crystal	functional	remark	result
an adatom of K on free-standing monolayer 1T-HfS2	rev-vdW-DF2	depends on the cell's size; not checked against measurements	formation energy of the neutral defect relative to bulk bcc K -1.91 eV
Al on Sn's site in free-standing monolayer 1T-SnS2	rev-vdW-DF2	a carrier spreads over the cell; its spin or shape changed in this method; not checked against measurements	formation energy when neutral (from fcc Al and α-Sn) -0.36 eV